First-principles data

SiO2 (space group Fddd), +3.6% uniaxial strain along [001] by DFT-PBEsol → conduction-band effective mass 0.52 m0 [experiment: SiO2 (amorphous): electron mass = 0.5 m_e (film, tunnelling effective mass, thermally grown thin oxide, Fowler-Nordheim tunnelling)]
Zn2GaAl3O8 (space group Cm) by PBEsol+D3(BJ) (remark: doubtful: it includes the strain energy of another functional's geometry) → ΔEf -2.42 eV atom⁻¹
MoW3Se8, sheet, +2% biaxial strain in its plane by DFT-PBEsol → ionization energy 5.29 eV
Ga2SeS, free-standing 2D crystal by HSEsol → theoretical band gap 2.87 eV